Simulation summary

pristine copper (111) substrate, Si atom (bonded to 3 H, and to 2 Cu of the surface) of intact adsorbed Si2H6, coverage 1.14 × 10¹⁴ cm⁻² / r2SCAN ΔSCF on r2SCAN+rVV10 geometries (remark: its lab check passed, but had no case like this; partly dissociated, with a bond stretched by over 18%; at best metastable, as a reacted form is lower) / EB(Si 2p3/2) (EF = 0, calibrated to one experimental line): 99.80 eV
amorphous In-Ga-Zn-O (In:Ga:Zn = 1:1:2), O atom (neighbours Ga at 1.85 Å (which has 5 O), In at 2.10 Å (5 O), In at 2.15 Å (6 O), Zn at 2.38 Å (5 O)), no defects, quench #5 / LAK ΔSCF on r2SCAN geometries (remark: not checked against measurements; a learned potential made the glass) / O 1s chemical shift in binding energy, referenced to the average of all O sites in the defect-free film: -0.15 eV
the reaction COH* → CO* + H* on Ni-terminated δ-Ni2Si(100) (axes b < a < c) / r2SCAN+rVV10//rev-vdW-DF2 (remark: the same calculation in rev-vdW-DF2 missed its lab check) / reaction barrier measured from the adsorbed reactant: 0.61 eV
4H-carborundum, Mo_Si, 4H, Si(k) site, neutral charge state, 2 unpaired electrons, defect concentration 1×10²⁰ cm⁻³ / HSE06 (partly with r2SCAN force constants) + T-matrix and Boltzmann transport (remark: the same calculation in r2SCAN missed its lab check; leaves out scattering by the defect's spin or reorientation; from a small supercell, whose images affect the defect strongly) / ⟨τph-def⁻¹⟩ at 2 THz (IFC perturbation only): 0.22 ns⁻¹ / ⟨τph-def⁻¹⟩ at 3 THz (IFC perturbation only): 1.3 ns⁻¹ / ⟨τph-def⁻¹⟩ at 4 THz (IFC perturbation only): 6.3 ns⁻¹ / ⟨τph-def⁻¹⟩ at 6 THz (IFC perturbation only): 130 ns⁻¹ / ⟨τph-def⁻¹⟩ at 8 THz (IFC perturbation only): 120 ns⁻¹ / ⟨τph-def⁻¹⟩ at 12 THz (IFC perturbation only): 47 ns⁻¹
the reaction MoO2Cl2(g) + 3 SiH4(g) → Mo(s) + SiCl2(g) + 2 SiO(g) + 6 H2(g) / rev-vdW-DF2 (remark: this method missed its lab check, putting depositions too far uphill) / reaction energy without zero-point or thermal corrections: 2.92 eV / reaction free energy at 200 °C with each gas at 1 bar: -0.35 eV / reaction free energy at 300 °C with each gas at 1 bar: -0.97 eV / reaction free energy at 400 °C with each gas at 1 bar: -1.60 eV
hydroxyl-terminated α-Al2O3(0001), 15.3 bridging OH per nm², reaction O-H* + AlMe2Cl → O-AlMeCl* + CH4 (first ligand exchange), 1.37 nm² simulation cell / ωB97M-V//r2SCAN+rVV10 (remark: r2SCAN+rVV10 missed its lab check on barriers) / ΔE‡ (from the adsorbed state): 0.78 eV / transition state energy with respect to the isolated reactants: -1.23 eV / activation energy of the reverse reaction starting from the adsorbed products: 1.60 eV
hydrogen-passivated silicon (001) surface with 2×1 periodicity, reaction H* + H* → H2(g) (recombinative desorption; both atoms leave one Si atom) with both atoms from the first of two neighbouring top atoms that aren't dimerised (SiH-H and SiH-H), 2.36 nm² simulation cell / transition-state theory on ωB97M-V//r2SCAN+rVV10 (remark: r2SCAN+rVV10 missed its lab check on barriers) / log10 k (k in s⁻¹) at 400 °C: -1.2 / log10 k (k in s⁻¹) at 600 °C: 2.2 / log10 k (k in s⁻¹) at 800 °C: 4.3 / log10 k (k in s⁻¹) at 1000 °C: 5.8
hcp Ru(10-10) with 4.3 Cl atoms per nm², deposited at random and annealed, mean of 2 samples, cut with its top layer 0.78 Å above the next, 92 Å² surface cell / r2SCAN + Boltzmann transport (remark: this method missed its lab check) / 1 − p, with p the Fuchs specularity parameter (0 for specular reflection): 0.721 / surface-scattering contribution to the resistivity–thickness product per surface, thick-film limit, averaged over current directions: 4.87 μΩ cm nm / thickness-normalised excess resistivity Δρ·d for one surface of a thick film, current in the [1-210] direction: 6.25 μΩ cm nm / thickness-normalised excess resistivity Δρ·d for one surface of a thick film, current in the [0001] direction: 3.50 μΩ cm nm
isolated slab with 6 metal-atom layers built from bulk ferroelectric Pca21 HfO2 in the (101) orientation, 3 adsorbed H2O per face in a 36 Å² cell, negative face given 1 H⁺ taken from the positive face, polar direction c / r2SCAN+rVV10 (remark: not checked against measurements) / average M–O_3c bond length on the negative polar face: 2.12 Å / mean Bader charge qB of oxygen with 3 cation neighbours at the negatively polarised face: -1.31 e / average cation–OH bond length for 1-fold coordinated OH on the negative polar surface: 2.20 Å / average QTAIM charge of OH with 1 cation neighbor at the surface with negative polarization charge: -0.70 e / mean distance from OH to its 2 neighboring cations at the surface with negative polarization charge: 2.19 Å / mean net charge from Bader analysis of OH with 2 cation neighbours on the polarisation's negative face: -0.70 e
single Mo adatom on 1L-WS2 / HSE06//r2SCAN+rVV10 (remark: the same calculation in r2SCAN+rVV10 missed its lab check on barriers; functionals disagree on its spin) / Ea for hopping along the fast-diffusion direction: 0.024 eV
(0001)-oriented wurtzite AlN between shorted (111)-oriented gold electrodes, tFE = 8 cation layers, Au (FCC) strained to match the FE, single domain, abrupt metal/FE interfaces / LDA on r2SCAN+rVV10 geometries (remark: not checked against measurements; the electrode is strained by up to 6.6%) / out-of-plane electric field in the film (negative when opposite to the polarization): -6.1 MV/cm
the gas-phase ligand exchange AlF3 + BCl3 → AlClF2 + BCl2F / PW6B95-D3(BJ)//ωB97X-D3(BJ) (remark: not checked against measurements) / reaction enthalpy ΔHr (298 K): -38.2 kJ mol⁻¹